Computed values

r2SCAN meta-GGA predicts that Al1 Ti1 Zn1 (space group Immm, #71) has a crystal density of 5.070 g/cc, a mean nearest-neighbor separation of 2.573 Å, a lattice constant a of 4.252 Å, a lattice parameter b of 5.829 Å, a c-axis lattice parameter of 7.412 Å and an avg. NN distance at the Zn site (11 neighbors) of 2.759 Å.
HSE06+D3 gives H3 I1 Si1 (space group Pmn2₁, #31) a crystal density of 2.390 g/cc, a mean nearest-neighbor separation of 1.671 Å, a lattice constant a of 7.425 Å, a lattice parameter b of 6.306 Å, a c-axis lattice parameter of 4.689 Å and an avg. 1NN shell distance (I site) of 2.442 Å.
r2SCAN meta-GGA gives As1 Ca1 Sn2 (space group P4/mmm, #123) a crystal density of 5.877 g/cc, a mean nearest-neighbor separation of 3.116 Å, a lattice constant a of 4.407 Å, a c-axis lattice parameter of 5.128 Å and an avg. NN distance at the As site (12 neighbors) of 3.292 Å.
r2SCAN meta-GGA gives ZrV3B4 (space group Pmm2) a crystal density of 5.878 g/cc, a mean nearest-neighbor separation of 2.039 Å, a lattice constant a of 3.026 Å, a lattice parameter b of 3.131 Å, a c-axis lattice parameter of 8.568 Å and an avg. 1NN shell distance (V site) of 2.271 Å.
r2SCAN meta-GGA gives Ca2SnSiAs4 (space group I-4) a crystal density of 4.084 g/cc, a mean nearest-neighbor separation of 2.523 Å, a lattice constant a of 6.930 Å, a c-axis lattice parameter of 8.918 Å and an avg. NN distance at the Ca site (4 neighbors) of 2.959 Å.
r2SCAN meta-GGA gives In2BNSb2 (space group Cm) a crystal density of 6.252 g/cc, a mean nearest-neighbor separation of 2.044 Å, a lattice constant a of 12.88 Å, a lattice parameter b of 3.889 Å, a c-axis lattice parameter of 5.769 Å and a ∠(a, c) of the conventional cell of 113.7 deg.
r2SCAN+D3(BJ) predicts that Bi4O2S2TeSe (space group Cm) has a crystal density of 7.508 g/cc, a mean nearest-neighbor separation of 2.445 Å, a lattice constant a of 11.56 Å, a lattice parameter b of 4.180 Å, a c-axis lattice parameter of 10.75 Å and a ∠(a, c) of the conventional cell of 104.2 deg.
HSE06 hybrid DFT gives LiCuSc2Se4 (space group I-42m) a crystal density of 3.889 g/cc, a mean nearest-neighbor separation of 2.514 Å, a lattice constant a of 5.935 Å, a c-axis lattice parameter of 11.55 Å and an avg. NN distance at the Sc site (4 neighbors) of 2.573 Å.
r2SCAN meta-GGA predicts that Au1 Ca2 Mg1 (space group P4/mmm, #123) has a crystal density of 4.767 g/cc, a mean nearest-neighbor separation of 3.244 Å, a lattice constant a of 5.213 Å, a c-axis lattice parameter of 3.863 Å and an avg. NN distance at the Mg site (8 neighbors) of 3.244 Å.
r2SCAN meta-GGA gives Bi6 Cd4 O13 (space group Amm2, #38) a crystal density of 8.653 g/cc, a mean nearest-neighbor separation of 2.124 Å, a lattice constant a of 7.333 Å, a lattice parameter b of 17.27 Å, a c-axis lattice parameter of 5.793 Å and an avg. NN distance at the Cd site (7 neighbors) of 2.431 Å.
r2SCAN meta-GGA gives Ru4 V3 Zr1 (space group Im-3m, #229) a crystal density of 9.314 g/cc, a mean nearest-neighbor separation of 2.658 Å, a lattice constant a of 6.137 Å, a mean interatomic distance between vanadium and its 8 nearest neighbouring atoms of 2.658 Å and a mean interatomic distance between zirconium and its 8 nearest neighbouring atoms of 2.658 Å.
r2SCAN meta-GGA gives Ga1 P1 Sr1 (space group P4/nmm, #129) a crystal density of 3.828 g/cc, a mean nearest-neighbor separation of 2.517 Å, a lattice constant a of 4.325 Å, a c-axis lattice parameter of 8.733 Å and an avg. NN distance at the Sr site (5 neighbors) of 3.067 Å.
r2SCAN meta-GGA predicts that Ca1 Cu2 S2 Se2 Si1 (space group Fmm2, #42) has a crystal density of 4.106 g/cc, a mean nearest-neighbor separation of 2.281 Å, a lattice constant a of 8.096 Å, a lattice parameter b of 8.746 Å, a c-axis lattice parameter of 9.534 Å and an avg. NN distance at the Ca site (4 neighbors) of 2.837 Å.
HSE06 hybrid DFT predicts that SrPb4Se5 (space group Immm) has a crystal density of 7.325 g/cc, a mean nearest-neighbor separation of 3.090 Å, a lattice constant a of 4.381 Å, a lattice parameter b of 6.189 Å, a c-axis lattice parameter of 21.93 Å and an avg. NN distance at the Pb site (6 neighbors) of 3.095 Å.
DFT (PBEsol) predicts that BaK2SnS2Se2 (space group C2) has a crystal density of 3.487 g/cc, a mean nearest-neighbor separation of 2.662 Å, a lattice constant a of 10.47 Å, a lattice parameter b of 8.217 Å, a c-axis lattice parameter of 7.939 Å and a ∠(a, c) of the conventional cell of 129.2 deg.
r2SCAN meta-GGA predicts that Ba1 Ca1 Cd1 S3 (space group Cmcm, #63) has a crystal density of 4.099 g/cc, a mean nearest-neighbor separation of 2.685 Å, a lattice constant a of 4.216 Å, a lattice parameter b of 13.94 Å, a c-axis lattice parameter of 10.64 Å and a mean interatomic distance between cadmium and its 4 nearest neighbouring atoms of 2.527 Å.